Simulation summary

crystal; space group; case; method; remark; ionization potential [eV]; experiment
CdPbSn2Cl8; -; 2D form; PBEsol; -; 6.9; -
Cs2SnI6; Fm-3m; (111) surface, 20.9 Å film; LDA; -; 5.9; Cs2SnI6 (Fm-3m): ionisation energy 5.92 eV (approximate value, X-ray photoelectron spectroscopy)
lithium nitride hydride; -; film, in (001) orientation,, with a thickness of about 10 Å; BLYP; -; 1.8; -
In4Ga2Se5S; Cm, monoclinic; 2D form, 2 layers thick; LDA; doubtful; 5.7; -